Relaxed structures from a DFT study of the etch step *OH + *OH → *O + H2O(g) (H2O forming from OH and a neighbouring OH; once the site has reacted with 2 HCl) on bare amorphous HfO2

They can include metastable forms and reference structures, such as a clean host or a free molecule. Learned potentials proposed many of the starting structures, and made any amorphous part.

A slab (Cl2H6Hf28O58), relaxed in r2SCAN+rVV10 with the first 49 atoms held:
94
Lattice="11.0452 0 0 -0.3012 10.8186 0 0 0 25" pbc="T T F"
H 3.936 6.808 6
O 4.147 7.473 6.655
H 0.503 1.544 7.021
H 2.618 3.776 7.005
O 1.034 0.885 7.479
O 1.971 3.436 7.627
H 6.892 8.544 7.691
O 1.544 9.102 7.87
O 9.528 8.735 8.066
Hf 3.057 7.979 8.209
H 4.377 10.627 8.22
O 2.018 6.307 8.3
O 4.565 9.685 8.312
O 6.901 8.257 8.61
Hf -0.088 9.996 8.559
O 10.165 4.413 8.75
Hf 2.333 1.742 8.914
O 4.261 1.958 8.916
Hf 1.026 4.792 8.981
H 6.879 6.044 8.958
O 9.872 0.572 9.287
O 6.962 5.309 9.578
O 7.571 2.533 9.751
Hf 8.725 8.243 9.782
O 1.72 0.124 9.932
Hf 5.617 9.168 10.042
O 1.548 3.061 10.13
Hf 8.717 4.309 10.109
O 3.958 7.954 10.117
Hf 5.618 2.347 10.356
O 9.403 6.454 10.389
O 10.53 9.066 10.431
O 5.564 0.263 10.567
Hf 8.797 1.012 10.78
O 7.66 9.826 10.836
O 0.983 5.385 10.872
O 5.046 4.194 10.951
O 6.887 7.56 10.973
O 9.74 2.813 11.216
Hf 6.206 5.764 11.69
O 1.466 8.172 11.661
Hf 0.733 10.249 11.7
Hf -0.152 6.857 11.828
Hf 0.517 3.438 11.92
O 7.726 4.499 11.956
O 4.279 2.079 12.061
O 6.846 1.814 12.203
Hf 3.387 7.977 12.179
O 5.192 9.052 12.168
O 9.893 0.147 12.301
O 0.93 1.474 12.337
O 4.123 6.104 12.338
O 2.828 10.204 12.487
Hf 5.134 0.268 12.609
O 10.316 5.037 12.597
Hf 7.395 8.72 12.738
Hf 3.967 3.937 12.759
O 9.41 8.055 12.852
O 2.039 4.038 13.213
O 6.757 6.9 13.41
O 6.664 10.423 13.585
Hf 7.421 3.095 13.682
O 5.7 4.464 13.687
O 0.466 9.864 13.73
O 0.516 6.842 13.867
Hf 10.706 1.008 13.998
O 10.93 3.089 14.248
O 3.078 8.182 14.221
O 8.704 1.634 14.409
O 4.451 0.366 14.465
Hf 10.391 5.112 14.571
O 8.39 4.704 14.666
Hf 10.28 8.573 14.798
O 3.751 3.002 14.949
O 7.956 8.665 14.937
Hf 2.341 10.167 14.854
O 1.526 1.137 14.968
Hf 7.643 6.563 15.172
O 6.279 2.583 15.256
Hf 1.793 3.129 15.271
Hf 2.017 6.834 15.288
Hf 7.64 10.747 15.273
O 9.684 10.44 15.44
O 3.621 5.659 15.615
O 9.628 6.767 15.62
O 0.996 5.047 15.71
Hf 5.138 4.427 15.763
O 1.049 8.502 15.901
Hf 4.892 1.131 16.247
O 6.386 5.828 16.395
O 6.536 0.128 16.598
O 3.122 10.696 16.615
Cl 1.566 2.753 17.613
Cl 4.937 3.111 17.915
